DFT results

With RPBE//r2SCAN+rVV10, we obtain for the ligand transfer O* + NbCl5 → O-NbCl4* + Cl*, which hands Cl to a top Hf atom (originally bonded to 5 O) on clean surface of amorphous HfO2 (periodic surface cell, 1.19 nm² in area) (remark: not checked against measurements; one patch of a glass that a learned potential made) an adsorption energy of the unreacted molecule (negative = exothermic) of -0.98 eV and a ΔE from the separated reactants to the product of -1.32 eV.
Calculations on one N atom replacing one O atom in amorphous Ga-Zn oxide (Ga:Zn atomic ratio 1:5) (oxygen position formerly bound to one gallium (1.84 Å) and three zinc atoms (1.96, 2.06, 2.15 Å)) with DFT-HSE06 (remark: a learned potential made the glass; not checked against measurements, and a related check on crystals missed; the RPA puts such levels lower in energy; one site in one model) yield a transition level (-1/+1) below Ec of 1.46 eV.
With DFT-HSE06, we obtain for substitutional defect Ni_W in an unsupported 2H-WS2 sheet one monolayer thick a preferred charge state when the Fermi level lies at the middle of the band gap of 0.00 e, a maximum stable charge state of 1 e and a lowest thermodynamically stable charge state of -1 e.
Calculations on the reaction O-H* + SiH2(NHtBu)2 → O-SiH2(NHtBu)* + tBuNH2 (first ligand exchange) on hydroxylated α-Al2O3(0001) with 15.3 bridging OH/nm² (slab model with a 1.37 nm² lateral cell) with RPBE//r2SCAN+rVV10 (remark: r2SCAN+rVV10 missed its lab check on barriers; a higher saddle may lie on the way) yield an activation barrier relative to the adsorbed state of 1.25 eV, a transition-state energy relative to the separated reactants of 1.69 eV, an Ea,rev (from adsorbed products) of 1.57 eV and an effective energy barrier including the desorption step (largest climb from any state to any later state) of 1.69 eV.